DFT results

Compound; Space group; System; Method; Remark; Result
GaCo₂Hf; P6₃/mmc; W_Hf defect, x_W = 25%; TM; -; average DOS within approximately ±0.4 eV of the Fermi level 1.044 states/eV per atom
GaInMg₁₄; P4/mmm; -; optB88-vdW; doubtful; average DOS within approximately ±0.4 eV of the Fermi level 0.361 states/eV per atom
AlPt₄La₂Si₃; C222; -; hybrid DFT (HSE06); -; average DOS within approximately ±0.4 eV of the Fermi level 0.429 states/eV per atom
Ga₅Co; I4/mcm; neutral V_Co defect, 24-atom supercell; r2SCAN+rVV10; -; average DOS within approximately ±0.4 eV of the Fermi level 0.328 states/eV per atom
ZrY₅Sb₆; C2/m; neutral Zr_Y defect (site 2 of 3), 36-atom supercell; DFT (LDA); -; average DOS within approximately ±0.4 eV of the Fermi level 0.344 states/eV per atom
Nb₃ZrN₄; P6̄m2; P_N defect (next to 6 Nb), 1 of 16 replaced; DFT (LDA); -; average DOS within approximately ±0.4 eV of the Fermi level 0.300 states/eV per atom
InMn₄Nb; F4̄3m; Pb_In defect, 1 of 4 replaced; DFT (PBEsol); -; "average DOS within approximately ±0.4 eV of the Fermi level 1.162 states/eV per atom; spin polarization P close to the Fermi level 33.10 %; total magnetic moment per cell 12.82 Bohr magnetons; largest local magnetic moment (spin contribution) 0.934 Bohr magnetons"
YPdAs2; C2/m; -; v2-sregTM; -; average DOS within approximately ±0.4 eV of the Fermi level 0.630 states/eV per atom
SnGe; Cm; -; DFT (r2SCAN); -; average DOS within approximately ±0.4 eV of the Fermi level 0.072 states/eV per atom
TiCo2Pt; P4/mmm; neutral Co-on-Pt antisite, 32-atom cell; SOGGA; -; "average DOS within approximately ±0.4 eV of the Fermi level 1.008 states/eV per atom; spin polarization P close to the Fermi level -47.18 %; total magnetic moment per cell 13.87 Bohr magnetons; largest local magnetic moment (spin contribution) 1.143 Bohr magnetons"
V2Ru3Zn; P4/mmm; -; optPBE-vdW; -; average DOS within approximately ±0.4 eV of the Fermi level 0.716 states/eV per atom
Zn₃Mg₅; P6₃/mcm; neutral Hᵢ defect, 32-atom supercell; r2SCAN-L; -; average DOS within approximately ±0.4 eV of the Fermi level 0.330 states/eV per atom
Sc4As3Te; P63/mmc; Bi substituting for As (site 1 of 2), 4.17% Bi; HSE03; -; average DOS within approximately ±0.4 eV of the Fermi level 0.257 states/eV per atom
Al₄RhYGe₂; R3̄m; -; r2SCAN+SOC; -; average DOS within approximately ±0.4 eV of the Fermi level 0.243 states/eV per atom
Ir₂Ru₃; P6̄m2; -; vdW-DF3-opt1; -; average DOS within approximately ±0.4 eV of the Fermi level 0.906 states/eV per atom
Pt₂Sn₂TaSe₁₀; P3̄m1; neutral Ta_Pt defect, 45-atom supercell; HSE06+D3(BJ); -; average DOS within approximately ±0.4 eV of the Fermi level 0.201 states/eV per atom
AlHf₃N; Cmcm; In_Al defect, 1 of 6 replaced; DFT (PBEsol); -; average DOS within approximately ±0.4 eV of the Fermi level 0.503 states/eV per atom
Fe5Pt3; Cmmm; neutral Fe vacancy (site 3 of 3), 32-atom cell; r2SCAN+rVV10; -; "average DOS within approximately ±0.4 eV of the Fermi level 0.665 states/eV per atom; spin polarization P close to the Fermi level -59.81 %; total magnetic moment per cell 63.1 Bohr magnetons; largest local magnetic moment (spin contribution) 3.251 Bohr magnetons"
Al₇Ag₅; P2/m; -; r2SCAN-L; -; average DOS within approximately ±0.4 eV of the Fermi level 0.343 states/eV per atom
Zr2Si; I4/mcm; In substituting for Si, 1 in 8; hybrid DFT (HSE06); -; average DOS within approximately ±0.4 eV of the Fermi level 0.457 states/eV per atom
hexagonal Pd₂Si; -; Al_Pd defect (11-fold site), x_Al = 5.56%; hybrid DFT (HSE06); -; average DOS within approximately ±0.4 eV of the Fermi level 0.156 states/eV per atom
Sn₂AuCo; P3̄m1; Cu_Au defect, x_Cu = 25%; DFT (PBEsol); -; average DOS within approximately ±0.4 eV of the Fermi level 0.613 states/eV per atom
Al₂AuTi; P4/mmm; -; DFT (PBEsol); -; average DOS within approximately ±0.4 eV of the Fermi level 0.483 states/eV per atom
Al₃CaGe; P1; Y_Ca defect, 1 of 5 replaced; HSE12; -; average DOS within approximately ±0.4 eV of the Fermi level 0.341 states/eV per atom
AlInPt₂Mg₄; P6̄m2; Sn_In defect, 1 of 4 replaced; TM; doubtful; average DOS within approximately ±0.4 eV of the Fermi level 0.267 states/eV per atom
In₈Cu₄Ca; C2/m; neutral V_In defect (site 1 of 4), 26-atom supercell; hybrid DFT (HSE06); -; average DOS within approximately ±0.4 eV of the Fermi level 0.276 states/eV per atom
Zr₂Hf₃Se₇Te₃; P3m1; -; r2SCAN+SOC; -; average DOS within approximately ±0.4 eV of the Fermi level 0.206 states/eV per atom
CsCl-type AlPd; -; Mo_Pd defect, 1 of 16 replaced; AM05; -; average DOS within approximately ±0.4 eV of the Fermi level 0.365 states/eV per atom
Zr₅HfN₅; C2/m; -; DFT (r2SCAN); -; average DOS within approximately ±0.4 eV of the Fermi level 0.364 states/eV per atom
W₃Si₅C₈; Cm; -; hybrid DFT (HSE06); -; average DOS within approximately ±0.4 eV of the Fermi level 0.149 states/eV per atom
Al₂NiTi₆; P6̄2m; neutral V_Ti defect (13-fold site), 27-atom supercell; hybrid DFT (HSE06); -; average DOS within approximately ±0.4 eV of the Fermi level 0.620 states/eV per atom
AlCa₃O; Pm3̄m; -; DFT (PBEsol); -; "average DOS within approximately ±0.4 eV of the Fermi level 0.567 states/eV per atom; G_VRH 26.29 GPa; VRH Young's modulus 68.02 GPa; elastic stiffness c11 68.47 GPa; elastic stiffness c12 48.13 GPa; elastic stiffness c44 48.61 GPa"